Calculated properties

BaPd$_{2}$Zn in R$\bar{3}$m was studied in r²SCAN, where its electronic DOS in a window of about ±0.2 eV centered on the Fermi energy equals 0.379 states/eV per atom, its average Fermi velocity equals 6.689 10⁵ m/s, its direction-averaged Drude plasma frequency equals 4.824 eV, its Drude plasma frequency for light polarized in the basal plane equals 5.439 eV, its direction-averaged ρλ equals 16.37 10⁻¹⁶ Ω m² and its ab-plane ρ × λ equals 13.35 10⁻¹⁶ Ω m².
In$_{2}$PAs in R$\bar{3}$m was studied in N12-SX, where its calculated lowest direct bandgap equals 0.952 eV.